LaZn3N3 [P63/mmc], Ga substituting for Zn (4-fold site), 1 in 18 by WC (remark: doubtful) -> net spin magnetic moment per cell 0.236 Bohr magnetons, largest on-site spin moment 0.039 Bohr magnetons